Calculated properties

We ran r2SCAN meta-GGA on Cl interface diffusion at the Cu(111) ∥ α-quartz SiO₂(0001) CSL interface (O-terminated) (4:1 surface unit cells, twist angle 0°, in-plane strain in SiO₂ of 2.8% and 2.8%) (remark: this method missed its lab check; an idealized interface) and found that its vacancy-mediated migration barrier of substitutional Cl on Cu sites along [-101], as an Cl–vacancy pair is 1.74 eV and its vacancy-mediated migration barrier of substitutional Cl on Cu sites along [1-21], as an Cl–vacancy pair is 1.74 eV.